We ran DFT-PBEsol on NiPbS₂ [P-3m1] and found that its formation energy is -0.31 eV per atom. We ran HSE06@PBE on InGa₃Al₂N₆ [R3] (ε_biax = +1.5% in the (0001) plane) and found that its calculated smallest direct gap is 3.002 eV. When Ti₂MoFe [P2/m] (+1% strain applied along the [001] axis) is calculated with MACE-MPA-0 (machine-learned potential), the volume is 14.8 Å³ per atom. We ran DFT-PBEsol on Ag₂In₄Sn [I4mm] (ε_biax = +2.4% in the (100) plane) and found that its volume is 23.3 Å³ per atom.